Simulation summary

compound  symmetry  system  method  remark  ²⁹Si isotropic hf coupling (Axx + Ayy + Azz)/3 [MHz]  silicon-29 dipolar hyperfine coupling constant (A∥ − A_iso)/2 [MHz]
4H-SiC  P63mc  Ge on Si's site next to vanadium (V, which isn't a vacancy) on Si's site, 4H polytype, charge 0, spin 1/2, on the hexagonal site of Si and the quasi-cubic site of Si, about Cs symmetry, nucleus: Si with 4 C at 1.86 to 1.89 Å, 3.13 Å from the atom with the most spin, mean of 2 alike  DD-PBE0 on HSE06 geometries  the isotropic part lacks core polarization  -25.4  -1.69